First-principles data

At the PET-MAD-S 1.6 (machine-learned potential) level, cubic ZnCaCs<sub>2</sub>Br<sub>6</sub> [Fm-3m, no. 225] shows a bulk modulus of 26 GPa.
At the MACE-MPA-0 (machine-learned potential) level, rhombohedral Si<sub>4</sub>GeSn<sub>3</sub> [R3m, no. 160] shows a bulk modulus of 69 GPa.
At the PET-OMat-S (machine-learned potential) level, orthorhombic AlAuMn<sub>2</sub> [Pmmm, no. 47] shows a bulk modulus of 100 GPa.
At the MACE-MPA-0 (machine-learned potential) level, rhombohedral Zn<sub>2</sub>HgCd<sub>2</sub>S<sub>5</sub> [R3m, no. 160] shows a bulk modulus of 55 GPa.
At the PBEsol level, Si4GeC3 [P-43m] shows a bulk modulus of 162 GPa.
According to PBE+D3(BJ), MoSeTe [P63mc] has a bulk modulus of 53 GPa.
According to PET-MAD-S 1.6+D3(BJ) (machine-learned potential), monoclinic Sc<sub>2</sub>BiInTe<sub>6</sub> [Pm, no. 6] has a bulk modulus of 34 GPa.
According to PET-OMAD-S+D3(BJ) (machine-learned potential), Zn2AsBr [R3m, rhombohedral] has a bulk modulus of 40 GPa.
At the PBE level, orthorhombic Ga<sub>5</sub>P<sub>4</sub>Sb [Imm2, no. 44] shows a bulk modulus of 68 GPa.
At the r2SCAN level, Sn3PbS4 [Pm-3m] shows a bulk modulus of 59 GPa.
According to PET-OMAD-S+D3(BJ) (machine-learned potential), tetragonal GaAlAg<sub>2</sub>Te<sub>4</sub> [I-4, no. 82] has a bulk modulus of 53 GPa.
According to PET-OMat-S (machine-learned potential), orthorhombic Mn<sub>2</sub>YGeC [Cmcm, no. 63] has a bulk modulus of 135 GPa.
At the PET-OMat-S (machine-learned potential) level, MgCdZn3S5 [R3m] shows a bulk modulus of 61 GPa.
At the PET-MAD-S 1.6 (machine-learned potential) level, PbSiS3 [R3c, rhombohedral] shows a bulk modulus of 23 GPa.
At the SevenNet-l3i5 (machine-learned potential) level, Mg2Bi3SbO12 [Cmm2] shows a bulk modulus of 121 GPa.
According to PET-OMat-S (machine-learned potential), trigonal NbTa<sub>2</sub>C<sub>3</sub> [P-3m1, no. 164] has a bulk modulus of 304 GPa.
At the PET-OMAD-S (machine-learned potential) level, monoclinic Pb<sub>6</sub>TeSe<sub>2</sub>S<sub>3</sub> [C2/m, no. 12] shows a bulk modulus of 48 GPa.
According to PBEsol, hexagonal SrBa<sub>2</sub>Cl<sub>6</sub> [P-62m, no. 189] has a bulk modulus of 40 GPa.
At the SevenNet-0 (machine-learned potential) level, triclinic NbTaLi<sub>8</sub>K<sub>2</sub>O<sub>10</sub> [P1, no. 1] shows a bulk modulus of 64 GPa.
At the PBE level, cubic SnMg<sub>4</sub>SiO<sub>8</sub> [F-43m, no. 216] shows a bulk modulus of 143 GPa.
At the PET-MAD-S 1.6 (machine-learned potential) level, trigonal BiSnCuAu [P3m1, no. 156] shows a bulk modulus of 82 GPa.
At the PET-MAD-S 1.6+D3(BJ) (machine-learned potential) level, Ga3Al3AsP2Sb3 [P31m] shows a bulk modulus of 65 GPa.
At the EAM (force field) level, Fe7Co5Pt2 [Cmmm] (remark: doubtful: it relaxed to a cell whose proportions differ from the given one's by over 8%) shows a bulk modulus of 213 GPa.
According to PET-OMat-S (machine-learned potential), LaAc [P4/mmm] has a bulk modulus of 23 GPa.
According to PBEsol, CoPtCu [P3m1] has a bulk modulus of 222 GPa.
According to PET-OMat-S (machine-learned potential), Cd4SeS2Te [Pm] has a bulk modulus of 45 GPa.
According to EAM (force field), orthorhombic Ni<sub>2</sub>PtFe [Imma, no. 74] has a bulk modulus of 189 GPa.
According to MACE-MPA-0+D3(BJ) (machine-learned potential), In3SbAs2 [Cmc21] has a bulk modulus of 51 GPa.
At the PET-MAD-S 1.6 (machine-learned potential) level, monoclinic Al<sub>6</sub>P<sub>2</sub>As<sub>3</sub>Sb [Cm, no. 8] shows a bulk modulus of 68 GPa.
At the SevenNet-l3i5+D3(BJ) (machine-learned potential) level, LuNbS6 [Pm] shows a bulk modulus of 39 GPa.
According to MACE-MPA-0 (machine-learned potential), trigonal VTiZrN<sub>3</sub> [P3m1, no. 156] has a bulk modulus of 245 GPa.
According to PET-OMat-S (machine-learned potential), orthorhombic PtPdGeSi [Pmn2<sub>1</sub>, no. 31] has a bulk modulus of 144 GPa.